Task: estimate the r²SCAN+rVV10 result for the reaction TiCl4 → TiCl3* + Cl* on amorphous TiO2 with 4.1 OH per nm² (1.46 nm² cell) (remark: this method missed its lab check on barriers; one patch of a glass that a learned potential made).
Answer: ΔE‡ relative to the separated reactants -1.08 eV

Task: estimate the DD-r²SCAN result for a Mn substitutional on B (Mn_B) in boron nitride [#216] (energetically preferred configuration in each charge state) (remark: the spin is unsure; not checked against measurements).
Answer: lowest eigenvalue of the elastic dipole tensor in charge state 0 (positive for lattice expansion) 19.9 eV, P2 (q = 0), elastic dipole tensor eigenvalue with P1 ≤ P2 ≤ P3 (positive for expansion) 29.8 eV and largest eigenvalue of the defect force-dipole tensor at charge 0 (positive when the defect expands the lattice) 29.8 eV

Task: estimate the transition-state theory on r²SCAN+rVV10 result for the reaction Hf(NO3)4 → HfN4O12* (with its ring open) at a full inhibitor layer of (dimethylamino)trimethylsilane (bound by SiMe3(NMe2) → SiC5H14N* + ½ H2; 1.9 per nm²), less one molecule per cell, on bare Ru(0001) (1.57 nm² cell, gas at 10 Pa) (remark: not checked against measurements; an upper limit; with estimated vibrations).
Answer: log10 of the fraction of impinging molecules that react at 250 °C 0.0

Task: estimate the PBEsol result for TiO₂:Y,H (rutile, 2 Y_Ti + 2 H_i in 8 f.u.) (lowest arrangement found, stress-free, space group Ima2, the ideal rutile cell's axes a ≤ b) (remark: not checked against measurements).
Answer: lattice parameter a 4.758 Å, b-axis lattice constant 4.758 Å, c 3.117 Å, formula-unit volume 35.15 Å^3 and maximum absolute deviation of the lattice angles α, β, γ from 90° 4.9 °

Task: estimate the PBEsol (partly with r²SCAN force constants) + T-matrix and Boltzmann transport result for a Ti substitutional on In (Ti_In) in bixbyite diindium trioxide [#206] (In site with C2 symmetry, charge state +1, free-carrier scattering neglected, defect concentration 1 × 10²⁰ cm⁻³) (remark: the same calculation in r2SCAN missed its lab check on dopants that give free carriers; the defect's scattering is probably a little low).
Answer: average rate of phonon scattering by defects at 0.5 THz from bond-stiffness changes alone 0.011 ns⁻¹, average rate of phonon scattering by defects at 1 THz from bond-stiffness changes alone 0.18 ns⁻¹, average rate of phonon scattering by defects at 1.5 THz from bond-stiffness changes alone 1.0 ns⁻¹, average rate of phonon scattering by defects at 2 THz from bond-stiffness changes alone 4.0 ns⁻¹, average rate of phonon scattering by defects at 3 THz from bond-stiffness changes alone 23 ns⁻¹ and average rate of phonon scattering by defects at 4 THz from bond-stiffness changes alone 33 ns⁻¹

Task: estimate the TASK on r²SCAN+rVV10 geometries result for a tetragonal BaTiO₃(001) film (space group P4mm) between two short-circuited RuO₂-terminated SrRuO₃(001) electrodes (17 cation planes thick, ending in BaO, cubic perovskite SrRuO3 strained to fit the film, abrupt single-domain model, with Sr in place of all the outermost cations at its top interface, polarized toward the top interface) (remark: not checked against measurements; sensitive to spin; sensitive to spin in the reference capacitor).
Answer: change in electron barrier height at the top interface relative to the stoichiometric interface 0.02 eV

Task: estimate the HSE06 on r²SCAN geometries result for a Ga atom (bonded to 4 O at 1.83 to 1.92 Å) in amorphous oxide with a metal composition of In:Ga:Zn = 2:2:1 (quenched sample no. 3, free of defects) (remark: such values missed their lab check; a learned potential made the glass).
Answer: ⁷¹Ga quadrupole coupling constant (C_Q) 23.7 MHz

Q: What does DD-r²SCAN give for the Hf–vacancy complex (Hf_In–V_O) in indium gallium zinc oxide [#10] (ordered cation sublattice, In site [6 O, avg. 2.19 Å] and O site [1 Ga + 3 In, avg. 2.15 Å], net moment 1 μB (charge +2) and 0 μB (charge +1), charge +1 in a metastable configuration) (remark: one charge is never the lowest (negative U); the pair isn't bound at some charges; such values missed their lab check)?
A: The energy released on relaxing charge state +2 from the equilibrium geometry of charge state +1 to its own is 1.16 eV, the Huang–Rhys factor in charge state +2, starting from the geometry of charge state +1 is 51, the effective mode energy in charge state +2, one-dimensional +2/+1 configuration coordinate is 19 meV, the energy released on relaxing charge state +1 from the equilibrium geometry of charge state +2 to its own is 0.87 eV, the Huang–Rhys factor in charge state +1, starting from the geometry of charge state +2 is 34 and the effective mode energy in charge state +1, one-dimensional +2/+1 configuration coordinate is 20 meV.